| compound | system | method | remark | Bader charge of B (ground state) [e] | Bader charge of B (with the core hole, counting its charge) [e] | adsorbate's gain of Bader electrons with the core hole (which overstates the charge transfer) |
|---|---|---|---|---|---|---|
| clean C54-TiSi2(001) | B atom (bonded to 3 F, and to Si of the surface) of intact adsorbed BF3, coverage 0.64 per nm² | r2SCAN on r2SCAN+rVV10 geometries | the thin slab distorts; the surface is metastable, as it has a lower form | 1.35 | 1.12 | 0.68 |